Simulation summary

| Compound | Space group | Functional | Result | expt. |
|---|---|---|---|---|
| CdGa2Se4 | C2221, no. 20 | HSE06 | computed Eg 2.13 eV | CdGa2Se4 (defect chalcopyrite, I-4): band gap = 2.32 eV (direct, unpolarized optical absorption) |
| RaAg2GeS4 | I222, no. 23 | DD-r2SCANH with spin-orbit coupling | Eg^dir − Eg (DD-r2SCANH) 0.17 eV | - |
| CsSe4S5 | P-1, no. 2 | r2SCAN+rVV10 | volume 30.7 Å^3/atom | - |
| Cs2Ti9Pb5Bi6 | Fmmm, no. 69 | r2SCAN+rVV10 | volume 26.9 Å^3/atom | - |